First-principles data

When CaSrSn2O6 (space group P4/mmm) is calculated with r2SCAN, the electron band mass is 0.23 m₀.

When zinc-blende cadmium selenide ((001) plane strained biaxially by +2%, remaining dimensions unchanged) is calculated with bond-order (force field) (remark: without LO-TO splitting), the maximum zone-center phonon frequency (no LO-TO splitting) is 214 cm^-1. Experimentally, unstrained CdSe (zincblende, F-43m) has a zone-centre TO phonon of 169 cm⁻¹ (300 K).